* Ge1 Sb1 Te3 (P2_1/m): HSE06 density of states within about 0.4 eV of the Fermi energy 0.414 states/eV per atom
* WMo6 (I4/mmm): EAM (force field) volume per atom 15.7 Å³ per atom
* Ba3SiO (Imma), neutral Ba vacancy (site 1 of 2), 30-atom cell: r2SCAN max. displacement of host atoms 0.282 Å
* ordered CoGa0.75Al0.25 (P4/mmm): HISS density of states within about 0.2 eV of the Fermi energy 0.226 states/eV per atom
* ordered HgS0.5Te0.5 (I-42d), neutral Te_{Hg} defect, 32-atom supercell, referenced to the pure elements: HSE06 (remark: doubtful: it includes the strain energy of another functional's geometry) defect formation enthalpy ΔHf 2.13 eV
* Au3In2Bi2 (C2/m): r2SCAN minimum distance between any two atoms 2.813 Å
* Au1 Cd1 Rb1 S2(001) (Pcca), 7.0-Å-thick slab: PBEsol computed minimum direct band gap 1.887 eV
* ordered W0.25Mo0.75C (Pmn2_1): r²SCAN+SOC density of states within about 0.4 eV of the Fermi energy 0.195 states/eV per atom
* Ag1 Al1 Se2 (P-4m2), Pb_{Ag} defect, 1 of 8 replaced: r2SCAN substitutional energy 1.62 eV
* As3 Ga5 N2 (C2), neutral Ga_{i} defect, calculated in a cell of 30 atoms: r2SCAN max. displacement of host atoms 1.043 Å
* O6 V2 Zn1(110) (Amm2), 7.4-Å-thick slab: OFR2 valence band maximum below the vacuum level 7.49 eV
* trigonal Na3InCl6(0001), 18.5-Å-thick slab: PBEsol valence band maximum below the vacuum level 8.23 eV
* Hf1 Mo1 N6 Ti4(100) (C2/m), 4.5-Å-thick slab: r2SCAN WF 3.51 eV
* Fe2 P2 Sr1(101) (I4/mmm), 7.1-Å-thick slab: PBEsol density of states within about 0.2 eV of the Fermi energy 0.906 states/eV per atom, spin polarisation near the Fermi level -43.30 %, largest local spin magnetic moment μ_spin 1.553 μ_B
* Mg2 O4 Si1 (Cmc2_1), Mo_{Si} defect, 1 of 6 replaced: HSE06 substitutional energy 3.24 eV
* Ag2 Au1 Sn1(100) (I-4m2), 4.3-Å-thick slab: HSE06 computed energy gap 0.00 eV
* ZnTe (P42/mnm), (100) surface, 14.8 Å film: HSE06 E_surf 0.16 J m⁻² [measured: ZnTe (F-43m): surface energy = 0.56 J/m² ((110) face, fracture energy, fracture experiments)]
* Ag2CuSiS4 (I-4), Sb substituting for Si, 1 in 4: PBEsol substitutional energy 1.63 eV
* NbAu2 (P6/mmm), Sn substituting for Au, 1 in 18: r2SCAN unit cell dimension a 4.665 Å, unit cell dimension c 2.773 Å, mean dopant-site bond length (CN = 11) 2.922 Å, relative variation of the volume per atom 1.224 %
* Ca2 Cu3 Zn1(10-10) (P6_3/mmc), 13.8-Å-thick slab: SOGGA computed energy gap 0.00 eV
* Ge3 La1 Os1 (I4mm): HSE06 density of states within about 0.2 eV of the Fermi energy 0.304 states/eV per atom
* Ag1 Cl6 Cu1 Tl2(100) (I4/mmm), 10.3-Å-thick slab: SevenNet-0 (machine-learned potential) E_surf 0.10 J m⁻²
* As3 Nb4 P3 Ta2 (P1), Zr_{Nb} defect (site 3 of 4), 1 of 16 replaced: HISS density of states within about 0.4 eV of the Fermi energy 0.165 states/eV per atom
* Lu1 O2 Rb1 (P6_3/mmc), neutral Va_{Rb} defect, 32-atom supercell, referenced to the pure elements: r2SCAN defect formation enthalpy ΔHf 2.97 eV
* MgZr6Bi2 (P31m), neutral Mg-on-Zr antisite (12-fold site), 27-atom cell: HSEsol density of states within about 0.4 eV of the Fermi energy 0.543 states/eV per atom
* C4 Nb5 Ta2 Ti1 (P3m1): HSE06 density of states within about 0.4 eV of the Fermi energy 0.339 states/eV per atom
* Hg1 Mg2 S4 Zn1(11-20) (P3m1), 4.0-Å-thick slab: r2SCAN CBM depth below vacuum 3.50 eV
* PbCd3Se2Te2 (Amm2), (010) surface, 15.1 Å film: LDA computed energy gap 1.24 eV
* Al1 Ni2 Ti2(100) (P4/mbm), 10.1-Å-thick slab: r2SCAN WF 3.84 eV
* Ru6 Si1 V5(010) (Cmmm), 6.3-Å-thick slab: r2SCAN WF 4.88 eV
* half-Heusler HfPtPb(110), 4.5-Å-thick slab: HSE06 CBM depth below vacuum 3.60 eV
* Pb7S5Se2 (I4/mmm), neutral Se vacancy, 28-atom cell, from the pure elements: LDA (remark: doubtful: it includes the strain energy of another functional's geometry) defect formation enthalpy ΔHf 2.09 eV